First-principles data

Within RPBE on rescaled r2SCAN geometries, a self-supporting film (orientation (101), thickness 1.25 nm) of orthorhombic iridium monosilicide (space group Pnma, no. 62) (18 atomic layers, both faces Ir-terminated and cut 0.21 Å above the next Si layer) (remark: this method missed its lab check on elements' work functions) is found to have a workfunction ϕ of 4.50 eV.